Simulation summary

Crystal	System	Method	Remark	Energy of the transition state with respect to the separated reactants [eV]	Barrier height measured from the adsorbed state [eV]	E_TS(inhibited) − E_TS(uninhibited), each at its best site [eV]
a-SiO2 (4.1 OH/nm²)	reaction O-H* + RuCp2 → O-Ru(C5H5)* + CpH (RuCp2 = bis(cyclopentadienyl)ruthenium) at a full inhibitor layer of butylphosphonic acid (bound by BuPO3H2 + OH* → PC4H10O3* + H2O; 3.4 per nm²), less one molecule per cell,, slab cell with a surface area of 1.45 nm²	rev-vdW-DF2//r²SCAN+rVV10	not checked against measurements; an unconfirmed saddle; one patch of a glass that a learned potential made; the slab has a lower form	1.50	2.37	0.86